Computed values

amorphous InGaZnO4 of low density (5.53 g/cm³), O vacancy holding one H (charge 0; as H on metal; the missing O was bonded to 4 In; nearest metals In at 2.2 Å, In at 2.3 Å, In at 2.6 Å, In at 2.7 Å and Ga at 3.6 Å) by HSE06 hybrid DFT (remark: not checked against measurements; a learned potential made the glass) => energy relative to the average of the two neighboring charge states (positive if this form is never stable) 0.65 eV
regular Si atom (as a self-trapping site) near the interface of HfO2/nitrided SiO2 on Si(001), 1.2 Å into the amorphous SiO2 from interface 2, the first interface of SiO2 with HfO2, at a site bonded to 4 O by HSE06 hybrid DFT (remark: one site in one model) => integrated spin density in charge state 0 0.00 Bohr magnetons
amorphous 3:2:1 indium-gallium-zinc oxide, Zn atom (with a share of the trapped electrons; neighbours O at 2.01, 2.09 and 2.11 Å; nearest metal Ga at 2.65 Å; 1.59 Å from the defect) at an O vacancy (charge 0; the missing O was bonded to 1 In, 1 Ga and 1 Zn; nearest metals Zn at 1.6 Å, Ga at 1.6 Å, In at 2.2 Å, Ga at 3.2 Å and Ga at 3.7 Å) by LAK ΔSCF on r2SCAN geometries (remark: not checked against measurements; a learned potential made the glass) => core-electron binding energy shift ΔCEBE of Zn 2p from the Zn mean in the defect-free film 0.10 eV
InGaZnO4 (R3m) with Se on 1.56% of the O sites (7.7×10²⁰ cm⁻³), crystal with Ga and Zn in separate layers, periodic array of neutral dopants, site beside 1 Ga and 3 Zn, at the undoped r2SCAN lattice, site symmetry 3m, no spin-orbit coupling by LAK on r2SCAN geometries (remark: not checked against measurements; another form is close in energy, and other methods may prefer it; the valence band edge is ill-defined) => calculated average position of the impurity-derived gap band with respect to the valence band top 0.30 eV, calculated lower edge of the in-gap impurity band relative to the VBM 0.14 eV, calculated energy above the VBM of the top of the impurity band in the bandgap 0.42 eV, in-gap impurity band (IB) occupancy 100 %, weight of the in-gap impurity states on the Se site 32 %, proportion of the impurity-induced gap states on the selenium atom's nearest neighbours 17 %